Calculated properties

ZnLiCsS2 (I-4m2, tetragonal)
functional: PBEsol
formation energy from the elements: -1.18 eV per atom

TaNbWMo (F-43m)
functional: PET-OMAD-S (machine-learned potential)
formation energy from the elements: -0.09 eV per atom

NaYSTe (R3m, rhombohedral)
functional: r²SCAN
formation energy from the elements: -1.78 eV per atom

SnCs2Cl3I (I4mm, tetragonal)
functional: LDA
remark: doubtful: it includes the strain energy of another functional's geometry
formation energy from the elements: -1.66 eV per atom

GaIn2PAs2 (Imm2, orthorhombic)
functional: HSE06
remark: doubtful: it includes the strain energy of another functional's geometry
formation energy from the elements: -0.37 eV per atom

Au5Ag (P4/mmm)
functional: MACE-MPA-0 (machine-learned potential)
formation energy from the elements: -0.02 eV per atom

PdZnTi4 (Cmmm, orthorhombic)
functional: LAK
remark: doubtful: it includes the strain energy of another functional's geometry
formation energy from the elements: -0.26 eV per atom

NbV2Au9 (P-3m1)
functional: optB86b-vdW
remark: doubtful: it includes the strain energy of another functional's geometry
formation energy from the elements: 0.14 eV per atom

TiZr2Zn3N6 (C2/m, monoclinic)
functional: HSE06
formation energy from the elements: -0.89 eV per atom

Ba3Mg2Cu2Bi4 (P-3m1)
functional: WC
formation energy from the elements: -0.59 eV per atom

Sn2PdTi6 (P-62m, hexagonal)
functional: BEEF-vdW
formation energy from the elements: -0.26 eV per atom

AgCdI3 (C2/m)
functional: r2SCAN+D3(BJ)
formation energy from the elements: -0.73 eV per atom

AlIn2AgF6 (Fm-3m, cubic)
functional: HSE06
formation energy from the elements: -2.39 eV per atom

PdTa3 (Pm-3n, cubic)
functional: vdW-DF-C09
formation energy from the elements: -0.17 eV per atom

HfTeH2 (R-3m, rhombohedral)
functional: optB88-vdW
formation energy from the elements: -0.55 eV per atom

BaCa8P6 (R-3)
functional: MACE-MPA-0 (machine-learned potential)
formation energy from the elements: -1.12 eV per atom